Calculated properties

Crystal  Symmetry  System  Functional  Remark  Electron affinity χ [eV]
(1 0 0) tetragonal ordered Ga$_{0.4}$Al$_{0.6}$Sb surface  I$\bar{4}$m2, #119  4.3 Å film  HSE06 hybrid DFT  -  3.60
SrPuO4  R-3m  (11-20) surface, 5.8 Å film  HSE06 hybrid DFT  doubtful  3.88
InGa2As2Sb  Imm2  (100) surface, 8.4 Å film  PBEsol+D3(BJ)  -  3.87
(11$\bar{2}$0) trigonal BInP$_{2}$ surface  P3m1, #156  5.4 Å film  HSE06 hybrid DFT  -  4.56
monoclinic Mo$_{2}$S$_{6}$Ti  Cm, #8  ultrathin sheet, 1 layer  r2SCAN+rVV10  -  6.10
(1 0 0) tetragonal CdCu$_{2}$S$_{4}$Si surface  I$\bar{4}$2m, #121  5.4 Å film  r2SCAN+SOC  -  4.62
monoclinic ClSbSe  C2/m, #12  ultrathin sheet, 1 layer  rVV10  -  5.03
GaSF  -  neutral S vacancy in a sheet, 48-atom cell  HSE12s  doubtful  4.12
(0001) rhombohedral F$_{6}$MgMn$_{2}$ surface  R$\bar{3}$, #148  10.1 Å film  DFT (PBEsol)  -  3.37
(11$\bar{2}$0) rhombohedral BaF$_{6}$V surface  R$\bar{3}$, #148  3.7 Å film  DFT (PBEsol)  -  5.29
(1 0 0) tetragonal ordered Hg$_{0.6}$Zn$_{0.4}$Te surface  I$\bar{4}$m2, #119  8.9 Å film  HISS  -  3.81
(11$\bar{2}$0) rhombohedral Al$_{4}$As$_{4}$SeZn surface  R3m, #160  8.0 Å film  r2SCAN meta-GGA  -  4.02
(1 1 0) orthorhombic AgBi$_{3}$Br$_{2}$O$_{4}$ surface  Amm2, #38  3.9 Å film  vdW-DF2  -  4.01
monoclinic SSb$_{6}$Se$_{3}$Te$_{5}$  Cm, #8  ultrathin sheet, 1 layer  r2SCAN+D3(BJ)  doubtful  4.35
MgCd4Se2Te3  R3m  (11-20) surface, 4.5 Å film  HSE03  -  3.35
Br$_{2}$S$_{2}$Zr  -  ultrathin sheet  DFT (PBEsol)  -  4.59
(11$\bar{2}$0) trigonal ordered Rb$_{0.5}$Na$_{0.5}$PbAs surface  P3m1, #156  8.5 Å film  DFT (PBEsol)  -  3.07
monoclinic Bi$_{2}$I$_{2}$STe  Pm, #6  ultrathin sheet, 2 layers  HISS+SOC  doubtful  5.99
HgZnSe2  I-42d  (110) surface, 4.2 Å film  DFT (PBEsol)  -  3.94
(0 1 0) monoclinic Pb$_{6}$Se$_{5}$Te surface  C2/m, #12  13.1 Å film  DFT (PBEsol)  -  3.89
tetragonal beryllium hydride (BeH$_{2}$)  I$\bar{4}$2d, #122  (1 1 0) surface, 13.9 Å film  r2SCAN meta-GGA  -  3.33
(11$\bar{2}$0) rhombohedral AsInTeZn surface  R3m, #160  4.3 Å film  r2SCAN meta-GGA  -  3.45
orthorhombic ordered ZrS$_{0.5}$Se$_{1.5}$  Pmn2$_{1}$, #31  ultrathin sheet, 4 layers  mBEEF  doubtful  5.32
kermesite (antimony oxysulfide)  -  ultrathin sheet, 2 layers  r2SCAN+D3(BJ)  -  3.59